We ran r2SCAN+rVV10 on BaC2 [C2/c] and found that its volume is 23 Å³/atom.

When Rb2TaO3F [I4mm] is calculated with HSEsol, the volume is 16 Å³/atom.